DFT results

compound & space group & case & functional & remark & calculated optical gap [eV] & experiment \\
\hline
LiZnP & F-43m & on the r2SCAN structure & G0W0 and the Wannier-Mott model, for the lowest exciton, which may be dark or indirect & estimated for the indirect exciton, with the direct one at 2.63 eV, and with the binding by the Wannier–Mott model & 2.06 & band gap 2.04 eV (half-Heusler) \\